| compound | symmetry | case | theory | result |
|---|---|---|---|---|
| CuHg2InTe4 | Cm | - | HISS | calculated smallest direct gap 0.772 eV; directionally averaged hole effective mass (harmonic mean) 0.175 m_e |
| Ag2BiSbSe4 | P2/m | - | SCAN0 | calculated smallest direct gap 1.793 eV |
| Al2NP | Pmc21 | - | B3LYP | calculated smallest direct gap 2.169 eV |
| magnesium hexafluorosilicate | Fm-3m | - | DFT-LDA | calculated smallest direct gap 7.432 eV |
| NaCdP | F-43m | - | hybrid DFT (HSE06) | calculated smallest direct gap 0.861 eV; directionally averaged hole effective mass (harmonic mean) 0.170 m_e |
| TaGaSeCl4 | C2 | -2% uniaxial strain along [100] | GLLB-SC | calculated smallest direct gap 2.688 eV |
| GeTiO4 | P2/c | - | DFT (r2SCAN) | calculated smallest direct gap 2.992 eV |
| COS | R3m | at 3 GPa | N12 | calculated smallest direct gap 4.658 eV |